DFT results

Task: estimate the r2SCAN+rVV10 result for K₂Np₂TiS₆ (#12).
Answer: d_NN(Ti–S) 2.50 Å, d_NN(Np–S) 2.75 Å and d_NN(K–S) 3.14 Å

Task: estimate the HSE06 hybrid DFT result for K₂CoI₅ (#107).
Answer: calculated bandgap energy 0.00 eV

Q: What does r2SCAN meta-GGA give for Li₄PbGeO₆ (#5)?
A: The electron effective mass along b is 0.47 m_0, the electron effective mass in a direction tilted 8 degrees from the a axis is 0.53 m_0 and the electron effective mass m_e* at 8° from the (001) normal is 0.80 m_0.

Q: What does r2SCAN+rVV10 give for C4H2F2N2O3 (P212121)?
A: The K/G is 2.19, the longitudinal sound velocity is 3.59 km s⁻¹, the v_t is 1.91 km s⁻¹, the average speed of sound is 2.14 km s⁻¹, the θ_Debye is 293 K and the κ_min is 0.88 W/m·K.

Q: What does HSE06 hybrid DFT give for Sn₄SF₆ (#36)?
A: The calculated minimum direct band gap is 3.18 eV, the bandgap calculated with spin–orbit coupling (SOC) is 3.10 eV and the calculated direct band gap with SOC is 3.10 eV.

Q: What does r2SCAN+rVV10 give for TiS₂Cl₂ (#12)?
A: The EFG tensor eigenvalue V_zz for Ti is 1.81 ×10²¹ V/m², the titanium electric field gradient (EFG) asymmetry parameter is 0.56, the magnitude of C_Q(Ti) is 10.8 MHz, the Ti NQR frequency ν_NQR (highest line) is 2.24 MHz, the EFG tensor eigenvalue V_zz for Cl is 8.51 ×10²¹ V/m² and the chlorine electric field gradient (EFG) asymmetry parameter is 0.95.

Task: estimate the r2SCAN meta-GGA result for LiCaRuF₆ (#163).
Answer: saturation magnetic polarisation J_s 0.10 T

Q: What does r2SCAN meta-GGA give for LaV₄Fe₈ (#139)?
A: The ω_p is 2.28 eV, the square root of the mean-square Fermi velocity is 2.54 ×10⁵ m/s, the ρλ is 26.4 ×10⁻¹⁶ Ω m², the ω_p,min is 2.07 eV, the highest plasma frequency ω_p in any direction is 2.65 eV and the electrical resistivity times electron mean free path (ρ·λ) for transport along the best axis is 22.0 ×10⁻¹⁶ Ω m².